Formula & Space group & Case & Method & Remark & Substitutional energy [eV] \\
\hline
tetragonal LaVO4 & I41/amd & Se substituting for V, 1 in 8 & HSE06 & doubtful: it includes the strain energy of another functional's geometry & 8.8 \\
In2GaAl3P6 & P3m1 & Hf substituting for In (site 1 of 2), 1 in 6 & r2SCAN & - & 0.2 \\